DFT results

1. diamond cubic Si in Fd-3m, interstitial Mg, charge +1, spin 1/2, about Td symmetry, nucleus: Si with 4 Si at 2.35 to 2.36 Å, 9.74 Å from the atom with the most spin, mean of 12 alike: DD-PBE0 on HSE06 geometries (remark: probably depends on the cell's size; sensitive to the k-mesh; the isotropic part lacks core polarization) ²⁹Si isotropic hyperfine coupling constant -3.91 MHz, anisotropic part b of the silicon-29 hyperfine interaction (where A∥ = a + 2b) -0.26 MHz
2. 4H-SiC in P6<sub>3</sub>mc, Si-on-C antisite paired with a C-on-Si antisite, 4H polytype, charge +1, spin 1/2, on the hexagonal site of C and the quasi-cubic site of Si, about Cs symmetry, nucleus: Si with 4 C at 1.88 to 1.90 Å, 4.84 Å from the atom with the most spin, mean of 2 alike: PBEsol on HSE06 geometries (remark: rough, as it's sensitive to the k-mesh; the isotropic part lacks core polarization) ²⁹Si isotropic hyperfine coupling constant 2.83 MHz, anisotropic part b of the silicon-29 hyperfine interaction (where A∥ = a + 2b) -3.92 MHz
3. zinc-blende SiGe, Cr interstitial defect, an ordered alloy, charge +1, spin 5/2, about Td symmetry, nucleus: Si with 4 Ge at 2.40 Å, 4.62 Å from the atom with the most spin, mean of 12 alike: HSE06 (remark: the isotropic part lacks core polarization) ²⁹Si isotropic hyperfine coupling constant -2.46 MHz, anisotropic part b of the silicon-29 hyperfine interaction (where A∥ = a + 2b) -0.20 MHz
4. zircon-type HfSiO<sub>4</sub>, Ti-for-Hf substitution paired with an Al-for-Si substitution, charge 0, spin 1/2, about Cs symmetry, nucleus: Si with 4 O at 1.61 to 1.64 Å, 3.88 Å from the atom with the most spin: r²SCAN on HSE06 geometries (remark: the isotropic part lacks core polarization) ²⁹Si isotropic hyperfine coupling constant 1.26 MHz, anisotropic part b of the silicon-29 hyperfine interaction (where A∥ = a + 2b) -0.19 MHz
5. β-Si<sub>3</sub>N<sub>4</sub>, Si-on-N antisite paired with a Ge-for-Si substitution, charge +2, spin 1/2, on the N site with 3 Si at a mean 1.74 Å, about Cs symmetry, nucleus: Si with 4 N at 1.73 to 1.74 Å, 4.81 Å from the atom with the most spin, mean of 2 alike: HSE06 (remark: the isotropic part lacks core polarization) ²⁹Si isotropic hyperfine coupling constant -15.0 MHz, anisotropic part b of the silicon-29 hyperfine interaction (where A∥ = a + 2b) -1.35 MHz
6. ZrSiO<sub>4</sub> in I4<sub>1</sub>/amd, O-site vacancy paired with a N-for-O substitution, charge 0, spin 1/2, about Cs symmetry, nucleus: Si with 2 O at 1.63 Å and 1 N at 1.64 Å, with the most spin: DD-PBE0 on HSE06 geometries (remark: this charge is never the stable one; the isotropic part lacks core polarization) ²⁹Si isotropic hyperfine coupling constant -265 MHz, anisotropic part b of the silicon-29 hyperfine interaction (where A∥ = a + 2b) -35.5 MHz
7. sinoite (Si<sub>2</sub>N<sub>2</sub>O), N-on-O antisite paired with a C-for-N substitution, charge -1, spin 1/2, about C1 symmetry, nucleus: Si with 1 O at 1.63 Å, 2 N at 1.73 Å and 1 C at 1.79 Å, 1.79 Å from the atom with the most spin: PBEsol on HSE06 geometries (remark: the isotropic part lacks core polarization) ²⁹Si isotropic hyperfine coupling constant 26.4 MHz, anisotropic part b of the silicon-29 hyperfine interaction (where A∥ = a + 2b) -1.53 MHz
8. α-quartz SiO<sub>2</sub> in P3<sub>2</sub>21, Zr-for-Si substitution paired with a Ga-for-Si substitution, charge 0, spin 1/2, about C1 symmetry, nucleus: Si with 4 O at 1.60 to 1.62 Å, 4.18 Å from the atom with the most spin: DD-PBE0 on HSE06 geometries (remark: HSE06, which gave the structure, may spread the hole too far; the isotropic part lacks core polarization) ²⁹Si isotropic hyperfine coupling constant -0.43 MHz, anisotropic part b of the silicon-29 hyperfine interaction (where A∥ = a + 2b) -0.24 MHz